First-principles data

crystal  method  stretched C-H bond length in the TS geometry (bond breaking) [Å]  magnitude of the imaginary vibrational wavenumber at the saddle point, slab kept rigid [cm⁻¹]  net Bader charge of the adsorbate at the transition state [e]  E_ZPE(TS) − E_ZPE(IS) [eV]
loss of one H atom from adsorbed CH3CH(CH3)C(CH3)CH3 to the Ru(10-15) surface, leaving CH3C(CH3)C(CH3)CH3* and H*  rev-vdW-DF2  1.47  650  -0.12  -0.09